Simulation summary

Within PW91, the (010) surface of Au2O3 (Fdd2) (6.5 Å film) is found to have an electron affinity χ of 6.45 eV.
CuPt-ordered GaP0.5As0.5 (11-20) (9.7 Å film) was studied in PBEsol, where its electron affinity χ equals 4.39 eV.
t-zirconium oxide (100) (7.2 Å film) was studied in PBEsol, where its electron affinity χ equals 2.53 eV. Experimentally, ZrO2 (phase not stated) has an electron affinity of 2.5 eV.
Within HSEsol, Na2Ag3Cl5 (010) (C2/m) (5.9 Å film) is found to have an electron affinity χ of 2.90 eV.
A (11-20) film of ordered Cd0.5Zn0.5S (about 8 Å thick (on the ordered crystal's own axes)) was studied in PBEsol, where its electron affinity χ equals 3.98 eV.
Sc2GaN3 (10-10) (P-3m1) (8.2 Å film) was studied in PBE, where its electron affinity χ equals 3.44 eV.
A sheet of GeBiSbTe4 (Pm) (1 layer) was studied in r²SCAN (remark: doubtful), where its electron affinity χ equals 4.75 eV.
Within PBE, the (11-20) surface of In2PSb (P3m1) (4.4 Å film) is found to have an electron affinity χ of 3.60 eV.
Within HSE06@PBE, YAl2N3 (110) (Cmc21) (15.0 Å film) is found to have an electron affinity χ of 1.40 eV.
Within PBE+D3, the (11-20) surface of Ga3Al2P2As3 (R3m) (6.0 Å film) is found to have an electron affinity χ of 4.95 eV.
Within HSE06@PBE, a sheet of ordered InSe0.5S0.5 (Cm) (1 layer) (remark: doubtful) is found to have an electron affinity χ of 3.50 eV.
chalcopyrite cadmium germanium diarsenide (110) (8.4 Å film) was studied in PBEsol, where its electron affinity χ equals 4.44 eV.
The (010) surface of BaZnF4 (barium zinc fluoride) (Cmc21) (7.3 Å film) was studied in PBEsol, where its electron affinity χ equals 2.70 eV.
Within PBEsol, the (110) surface of chalcopyrite CuInS2 (I-42d) (5.8 Å film) is found to have an electron affinity χ of 4.34 eV. When CuInS2 (chalcopyrite, I-42d) is measured, the electron affinity is 4.04 eV.
A sheet of BiSb3Te4Se2 was studied in LDA (remark: doubtful), where its electron affinity χ equals 4.62 eV.
Within LDA, Ga2Ge2O7 (001) (C2/c) (4.6 Å film) is found to have an electron affinity χ of 4.51 eV.
Within r²SCAN+D3(BJ), the (11-20) surface of InAlPSb (R3m) (8.5 Å film) is found to have an electron affinity χ of 3.92 eV.
Within HSE06, ordered Ga0.5Sc0.5N (11-20) (R3m) (9.9 Å film) is found to have an electron affinity χ of 2.15 eV.
Within rev-vdW-DF2, a sheet of ordered W0.5Mo0.5Te2 (Cm) (1 layer) is found to have an electron affinity χ of 3.62 eV.
Within PBEsol, the (100) surface of HfSnO4 (P21/m) (11.3 Å film) is found to have an electron affinity χ of 5.02 eV.
Within PBE, ordered Sc0.5In0.5N (11-20) (P3m1) (5.3 Å film) is found to have an electron affinity χ of 3.51 eV.
Within HSE06, a sheet of AlGa5Te5Se is found to have an electron affinity χ of 3.59 eV.
Within HSEsol, the (11-20) surface of Al4PAs2Sb (R3m) (10.2 Å film) is found to have an electron affinity χ of 4.47 eV.
The (100) surface of AlTaO4 (aluminium tantalate) (C2/m) (11.6 Å film) was studied in PBE, where its electron affinity χ equals 3.69 eV.
Ga2AlAs3 (11-20) (P3m1) (8.0 Å film) was studied in LDA, where its electron affinity χ equals 4.16 eV.
Within PBEsol, ordered Sn0.5Si0.5O2 (010) (Cmmm) (12.9 Å film) is found to have an electron affinity χ of 5.77 eV.
Within rev-vdW-DF2, a sheet of ordered Hf0.5Zr0.5S2 (C2/m) (1 layer) is found to have an electron affinity χ of 5.44 eV.
Within HSE06@PBE, a (110) film of MgO (about 8 Å thick, with Cd for the outermost Mg) is found to have an electron affinity χ of 4.11 eV.
A neutral V_Mn center in a sheet of H2MnO2 (35-atom cell) was studied in RPBE (remark: not the ground state), where its electron affinity χ equals 2.64 eV.
The (110) surface of zinc-blende GaSb (F-43m) (8.8 Å film) was studied in HSE06, where its electron affinity χ equals 3.82 eV. When it is measured, the electron affinity is 4.06 eV (single crystal, (110) face, photoelectric threshold minus gap).
ordered Ga0.5Al0.5N (11-20) (P3m1) (6.3 Å film) was studied in r²SCAN+rVV10, where its electron affinity χ equals 3.56 eV.
Within HSEsol, InAl2P3 (11-20) (P3m1) (4.0 Å film) is found to have an electron affinity χ of 3.52 eV.